Calculated properties

amorphous In-Ga-Zn-O (In:Ga:Zn = 2:1:2), O atom (bonded to 3 In and 1 Zn; 2.70 Å from the defect) at interstitial H (charge -1; as H on metal; nearest metals Zn at 1.7 Å, In at 1.8 Å, In at 2.4 Å, In at 3.1 Å and Zn at 3.6 Å) by LAK on r2SCAN geometries (remark: such values missed their lab check; a learned potential made the glass; usually not the lowest form at this charge) => nuclear quadrupole coupling constant C_Q of ¹⁷O -1.66 MHz
amorphous In-Ga-Zn-O (In:Ga:Zn = 3:2:1), O atom (bonded to 2 In, 1 Ga and 1 Zn at 2.00 to 2.35 Å), defect-free, melt-quenched sample 2 by LAK on r2SCAN geometries (remark: such values missed their lab check; a learned potential made the glass) => nuclear quadrupole coupling constant C_Q of ¹⁷O 3.72 MHz
amorphous In-Ga-Zn-O (In:Ga:Zn = 3:1:1), O atom (bonded to 3 In; to 4 In without the defect; 3.22 Å from the defect) at an O vacancy (charge 0; the missing O was bonded to 3 In and 1 Ga; nearest metals Ga at 1.6 Å, In at 1.8 Å, In at 2.4 Å, In at 2.7 Å and In at 3.4 Å) by LAK on r2SCAN geometries (remark: such values missed their lab check; a learned potential made the glass) => nuclear quadrupole coupling constant C_Q of ¹⁷O 3.92 MHz
amorphous phase of InGaZnO4 (270 K/ps quench), O atom (bonded to 1 In, 1 Ga and 1 Zn at 1.80 to 2.10 Å), defect-free, melt-quenched sample 2 by DFT-r2SCAN (remark: such values missed their lab check; a learned potential made the glass; the sign means little, as η is near 1) => nuclear quadrupole coupling constant C_Q of ¹⁷O 4.47 MHz, electric field gradient asymmetry parameter 0.98
amorphous In-Ga-Zn-O (In:Ga:Zn = 1:2:1), O atom (bonded to 1 In and 2 Ga at 1.84 to 2.18 Å), defect-free, melt-quenched sample 2 by r2SCAN with semicore states (remark: such values missed their lab check; a learned potential made the glass) => nuclear quadrupole coupling constant C_Q of ¹⁷O 4.93 MHz
a-InZnO (In:Zn = 1:1), O atom (bonded to 2 In and 2 Zn; 2.88 Å from the defect) at an O vacancy holding two H (charge +2; as one H on metal and a hydroxyl; the missing O was bonded to 2 In and 1 Zn; nearest metals Zn at 1.9 Å, In at 2.0 Å, In at 2.3 Å, In at 3.2 Å and In at 3.4 Å) by DFT-r2SCAN (remark: such values missed their lab check; a learned potential made the glass) => nuclear quadrupole coupling constant C_Q of ¹⁷O 2.24 MHz, electric field gradient asymmetry parameter 0.37
amorphous In-Ga-Zn-O (In:Ga:Zn = 1:4:1), O atom (bonded to 1 In, 1 Ga and 2 Zn at 1.84 to 2.14 Å), defect-free, melt-quenched sample 2 by r2SCAN with semicore states (remark: such values missed their lab check; a learned potential made the glass) => nuclear quadrupole coupling constant C_Q of ¹⁷O 3.13 MHz
amorphous In-Ga-Zn-O (In:Ga:Zn = 1:1:2), O atom (bonded to 2 In, 1 Ga and 1 Zn; to 2 In and 1 Ga without the defect; 3.34 Å from the defect) at an O vacancy (charge 0; the missing O was bonded to 3 In and 1 Zn; nearest metals In at 1.8 Å, Zn at 1.8 Å, In at 2.2 Å, In at 2.9 Å and Zn at 3.7 Å) by DFT-r2SCAN (remark: such values missed their lab check; a learned potential made the glass) => nuclear quadrupole coupling constant C_Q of ¹⁷O 4.05 MHz, electric field gradient asymmetry parameter 0.37